Formula	Case	Functional	Remark	D(0 K) [eV]
the gas-phase dissociation SiOI⁺ → SiI + O⁺	-	ωB97M-V//ωB97X-D3(BJ)	not checked against measurements	10.69
FeF(CO)⁻(g) → FeF⁻(g) + CO(g)	-	ωB97M-V//ωB97X-D3(BJ)	not checked against measurements; spin-contaminated	0.94
the gas-phase dissociation InMe2(NH3)⁺ → InMe2 + NH3⁺	-	ωB97M-V//ωB97X-D3(BJ)	not checked against measurements	5.59
gas-phase dissociation P(tBu)Cl2⁻ → P(tBu)Cl⁻ + Cl	-	ωB97M-V//ωB97X-D3(BJ)	not checked against measurements	2.97
gas-phase dissociation BMeF⁺ → BMe + F⁺	-	ωB97M-V//ωB97X-D3(BJ)	not checked against measurements	16.54
gas-phase dissociation n-Si4H10⁻ → SiH3SiHSiH2SiH3⁻ + H	parent molecule: tetrasilane	ωB97M-V//ωB97X-D3(BJ)	not checked against measurements	1.42
gas-phase dissociation Ir(OAc)3⁺ → Ir(OAc)2 + OAc⁺ (rearranged)	-	ωB97M-V//ωB97X-D3(BJ)	not checked against measurements	3.05
Zr(OH) + O⁺ dissociation channel of isolated ZrO(OH)⁺	-	ωB97M-V//ωB97X-D3(BJ)	not checked against measurements	14.69